Computed values

formula; space group; system; theory; remark; net spin moment of the cell [μB]; largest spin moment on one atom [μB]
InGa3Se3S; P3m1; Cd substituting for Ga (site 1 of 3), 16.7% Cd; LAK; doubtful; 0.153; 0.089